First-principles data

CsMn$_{3}$S$_{4}$ (space group P2) by r2SCAN => largest atomic moment 3.75 μB, magnetisation 0.20 T, size of the spin polarisation at Fermi level 100 %
LiFeF$_{3}$ (space group Fddd) by r2SCAN+U => volume 11.8 Å³ per atom